{"compound": "ZrMoO4", "space_group": "I41/amd", "system": "(110) surface, 8.8 Å film", "method": "PBEsol+DMFT", "largest lasting moment of a d shell in the paramagnet [μB]": 1.868, "largest instantaneous moment of a d shell [μB]": 2.193}